According to r²SCAN, hexagonal ZnMoN2 in P63/mmc, No. 194 has a bulk modulus K of 276 GPa. At the r²SCAN level, Zn4MoN4 in P21/c shows a formation enthalpy of -0.25 eV atom⁻¹.